Simulation summary

## Sr3Ga (P4/mmm)
PET-OMat-S (machine-learned potential) results
elastic stiffness constant C44: 10.92 GPa
VRH Poisson's ratio: 0.247
longitudinal sound velocity v_l (polycrystalline): 3.015 km s⁻¹
isotropic aggregate V_S: 1.747 km s⁻¹
Debye temperature from elastic wave velocities: 166.1 K

## Fe3GaAl2 (P4/mmm)
DFT-LDA results
elastic stiffness constant C44: 157.0 GPa
largest local spin magnetic moment μ_spin: 0.706 μ_B
orbital contribution to the magnetic moment of the most magnetic element: 0.037 μ_B
VRH Poisson's ratio: 0.269
longitudinal sound velocity v_l (polycrystalline): 7.050 km s⁻¹
isotropic aggregate V_S: 3.961 km s⁻¹

## HgCd3S3Te (R3m)
r2SCAN meta-GGA results
elastic stiffness constant C44: 12.77 GPa
VRH Poisson's ratio: 0.372
longitudinal sound velocity v_l (polycrystalline): 3.604 km s⁻¹
isotropic aggregate V_S: 1.628 km s⁻¹
Debye temperature from elastic wave velocities: 180.4 K

## disodium oxide (R-3m)
SevenNet-0 (machine-learned potential) results
elastic stiffness constant C44: 3.03 GPa
VRH Poisson's ratio: 0.277

## MnPdP (P4/nmm)
MACE-MPA-0 (machine-learned potential) results
elastic stiffness constant C44: 19.84 GPa
VRH Poisson's ratio: 0.335
longitudinal sound velocity v_l (polycrystalline): 4.544 km s⁻¹
isotropic aggregate V_S: 2.266 km s⁻¹
Debye temperature from elastic wave velocities: 313.1 K

## InGa6P3As4 (R3m)
PET-OMAD-S+D3(BJ) (machine-learned potential) results
elastic stiffness constant C44: 32.42 GPa
VRH Poisson's ratio: 0.283
theoretical Vickers hardness (H_v, empirical model): 5.656 GPa
longitudinal sound velocity v_l (polycrystalline): 4.942 km s⁻¹
isotropic aggregate V_S: 2.718 km s⁻¹
Debye temperature from elastic wave velocities: 323.6 K

## TaMnAl2 (P4/mmm), cell parameters taken from VMnAl2
HSE06 hybrid DFT results
remark: doubtful
elastic stiffness constant C44: 135.8 GPa
VRH Poisson's ratio: 0.263
longitudinal sound velocity v_l (polycrystalline): 5.937 km s⁻¹
isotropic aggregate V_S: 3.367 km s⁻¹
Debye temperature from elastic wave velocities: 457.5 K

## HfPd2Cu (I4/mmm)
PET-MAD-S 1.6 (machine-learned potential) results
elastic stiffness constant C44: 75.87 GPa
VRH Poisson's ratio: 0.322
longitudinal sound velocity v_l (polycrystalline): 4.426 km s⁻¹
isotropic aggregate V_S: 2.267 km s⁻¹
Debye temperature from elastic wave velocities: 305.9 K